Crystal  System  Theory  Remark  Result
bare (111)-oriented nickel surface  ordered monolayer of the alcohol C4H10O (R-OH → RO* + ½ H2, R = butyl)  optB88-vdW on rev-vdW-DF2 geometries  this kind of calculation missed its lab check  grafting density giving the lowest per-molecule energy (of 3.85, 4.81 and 5.5) 4.81 molecules/nm²
bare tetragonal SrTiO3(001), SrO-ended  ordered monolayer of the phosphonic acid C6H7O3P (R-PO(OH)2 → RPO3H* + H*, R = phenyl, H* on a surface anion)  optB88-vdW on rev-vdW-DF2 geometries  this kind of calculation missed its lab check; at one density or more, protons moved, so the layer isn't quite the equation's product; at one density or more, includes a rearrangement of the surface  grafting density giving the lowest per-molecule energy (of 2.2, 3.3 and 4.95) 2.20 molecules/nm²
bare (111)-oriented silver surface  ordered monolayer of the phosphonic acid C6H2F5O3P (R-PO(OH)2 → RPO3H* + ½ H2, R = pentafluorophenyl)  optB88-vdW on rev-vdW-DF2 geometries  this kind of calculation missed its lab check  grafting density giving the lowest per-molecule energy (of 2.78, 3.47 and 3.97) 3.97 molecules/nm²
clean GaN(10-10) surface  ordered monolayer of the carboxylic acid C8H8O2 (R-COOH → RCOO* + H*, R = benzyl, H* on a surface anion)  optB88-vdW on rev-vdW-DF2 geometries  this kind of calculation missed its lab check  grafting density giving the lowest per-molecule energy (of 2.43, 3.04 and 4.06) 2.43 molecules/nm²
clean RuO2(110) surface  ordered monolayer of the sulfonic acid C6H6O3S (R-SO3H → RSO3* + H*, R = phenyl, H* on a surface anion)  BEEF-vdW on rev-vdW-DF2 geometries  this kind of calculation missed its lab check; r2SCAN+rVV10's magnetism here may be an artefact; at one density or more, not every molecule is bonded to the surface; at one density or more, without spin, though the layer may be magnetic  grafting density giving the lowest per-molecule energy (of 2.55, 3.4 and 5.1) 2.55 molecules/nm²
bare (111)-oriented aluminum surface  ordered monolayer of the thiol C18H38S (R-SH → RS* + ½ H2, R = octadecyl)  optB88-vdW on rev-vdW-DF2 geometries  this kind of calculation missed its lab check  grafting density giving the lowest per-molecule energy (of 3.63, 4.15 and 4.84) 3.63 molecules/nm²
bare Au(111)  ordered monolayer of the carboxylic acid C7H5F9O2 (R-COOH → RCOO* + ½ H2, R = 1H,1H,2H,2H-perfluorohexyl)  optB88-vdW on rev-vdW-DF2 geometries  this kind of calculation missed its lab check; without the herringbone reconstruction  grafting density giving the lowest per-molecule energy (of 2.29, 2.75 and 3.43) 2.29 molecules/nm²
Ge(111) with every atop Ge site capped by one H atom  ordered monolayer of the alkene C10H20 (Ge-H* + R-CH=CH2 → Ge-CH2CH2R*, R = octyl)  BEEF-vdW on rev-vdW-DF2 geometries  this kind of calculation missed its lab check  energetically most favourable coverage on a per-molecule basis, of 3.61 and 4.81 3.61 molecules/nm²
bare m-ZrO2(001) surface  ordered monolayer of the phosphonic acid C8H19O3P (R-PO(OH)2 → RPO3H* + H*, R = octyl, H* on a surface anion)  rev-vdW-DF2  this kind of calculation missed its lab check; at one density or more, protons moved, so the layer isn't quite the equation's product; at one density or more, includes a rearrangement of the surface  energetically most favourable coverage on a per-molecule basis, of 2.48 and 3.73 2.48 molecules/nm²
adsorbate-free wurtzite-structure ZnO(10-10)  ordered monolayer of the phosphonic acid C11H25O3P (R-PO(OH)2 → RPO3H* + H*, R = undecyl, H* on a surface anion)  BEEF-vdW on rev-vdW-DF2 geometries  this kind of calculation missed its lab check; at one density or more, a proton has passed between the heads, so the equation gives their average form; at one density or more, protons moved, so the layer isn't quite the equation's product  grafting density giving the lowest per-molecule energy (of 2.39, 2.98 and 3.98) 2.39 molecules/nm²
TiO2(101) (anatase, clean surface)  ordered monolayer of the thiol C11H25NS (R-SH → RS* + H*, R = 11-aminoundecyl, H* on a surface anion)  rev-vdW-DF2  this kind of calculation missed its lab check; at one density or more, protons moved, so the layer isn't quite the equation's product  grafting density giving the lowest per-molecule energy (of 2.58, 3.45 and 5.17) 2.58 molecules/nm²
hydroxylated rutile SnO2(110), with 4.7 terminal OH and 4.7 bridging OH per nm²  ordered monolayer of the silanetriol C18H40O3Si (O-H* + R-Si(OH)3 → O-Si(OH)2R* + H2O, R = octadecyl)  rev-vdW-DF2  this kind of calculation missed its lab check; sensitive to the slab's thickness; the silanes aren't cross-linked  energetically most favourable coverage on a per-molecule basis, of 3.11 and 4.66 3.11 molecules/nm²